Calculated properties

At the r2SCAN level, YMgPd₂As₂ (P6₃/mmc) shows an occupation n_4d per Y atom of 2.1, a barycentre of the filled part of the Y 4d band referenced to the Fermi energy of -3.03 eV, an occupation n_4d per Pd atom of 9.4, a barycentre of the filled part of the Pd 4d band referenced to the Fermi energy of -3.52 eV, an occupation n_4s per As atom of 1.6 and a barycentre of the filled part of the As 4s band referenced to the Fermi energy of -11.84 eV.